Simulation summary

cotunnite HfO2 in Pnma by DFT (PBEsol) => low-frequency dielectric constant 25.8 [experiment: HfO2 (phase not stated): static permittivity 24]
Co2W in Immm by OFR2 => density of states within about 0.2 eV of the Fermi energy 1.137 states/eV per atom, Fermi velocity averaged over the Fermi surface 2.675 10⁵ m/s, electron spin polarization in an energy window around EF -40.54 %, max. atomic spin moment ms 0.715 μB
TlPF6 in R-3m, -0.8% biaxial strain in the (0001) plane by DFT (PBEsol) (remark: without LO-TO splitting) => ω_max(Γ) 782 cm⁻¹
In3AsO4 in P63 by DFT (PBEsol) => crystallographic density Dx 5.320 g/cm³, ⟨dNN⟩ 1.961 Å, cell parameter a 8.364 Å, unit-cell parameter c 4.981 Å, avg. NN distance at the In site (3 neighbors) 2.443 Å
CdZrAg in P63/mmc by hybrid DFT (HSE06) => density of states within about 0.2 eV of the Fermi energy 0.484 states/eV per atom
AgTaSe3 in Cmcm by PET-OMat-S (machine-learned potential) (remark: without LO-TO splitting) => ω_max(Γ) 226 cm⁻¹
BaSiF6 in R-3m by DFT (r2SCAN) => low-frequency dielectric constant 7.3
TiSrO3 in R3c by hybrid DFT (HSE06) => computed minimum vertical band gap 3.575 eV [experiment: TiSrO3 (cubic perovskite, Pm-3m): smallest direct gap 3.75 eV]